Simulation summary

Crystal & Symmetry & Theory & Result \\
\hline
NbNi2As3 & Pnma, no. 62 & r2SCAN+rVV10 & crystallographic density D_x 7.99 g/cc; E_hull (compound itself excluded from the hull) 41 meV/atom; crystal binding energy relative to isolated atoms 4.74 eV atom⁻¹; density of states at the Fermi level 0.33 per eV per atom \\
Mn7As3 & Cmcm, no. 63 & r2SCAN+rVV10 & calculated energy band gap 0.00 eV \\